{"formula": "orthorhombic Bi3Sc4Te", "sg": "Cmmm", "xc": "r2SCAN", "work of adhesion to MgO(001) by r2SCAN [J/m²]": 0.37, "wetting ratio with MgO(001) by r2SCAN": 0.38}